We ran DFT-PBE on KPa4Sb5 (R-3m) and found that its total magnetic moment per atom is 0.00 μB per atom.